When MnAuAg(110) surface (I4mm) (11.8 Å thick film) is calculated with HSE06 hybrid DFT (remark: doubtful), the density of states within about 0.2 eV of the Fermi level is 0.317 states/eV per atom.